With HSE06, we obtain for BeCo2Si (#123) a theoretical band gap of 0.00 eV.
With SevenNet-0 (machine-learned potential), we obtain for Rb2NbBr2I4 (C2/m) (+1% uniaxial strain along [100]) a volume of 42.4 A^3/atom.
With PBEsol, we obtain for As3BiPu4 (#221) a bulk modulus B0 of 75 GPa.
Calculations on BeCl6GeKNa (#146) (-1% biaxial strain parallel to (0001)) with r2SCAN yield a conduction-band effective mass of 1.55 m₀.
Calculations on titanium (#227) with revTPSS yield a net spin moment of 1.12 Bohr magnetons per atom.
With r2SCAN+SOC, we obtain for Mo3Se2S2Te2 (Cm) (at 4.5 GPa) (remark: doubtful) a conduction-band effective mass of 0.58 m₀.
Calculations on C10H6Tl2F4N4 (#12) with rVV10 yield a conduction-band effective mass of 2.15 m₀.
With r2SCAN, we obtain for InGa4Al2Sb7 (R3m) (-3% biaxial strain in the (0001) plane) a theoretical band gap of 0.32 eV.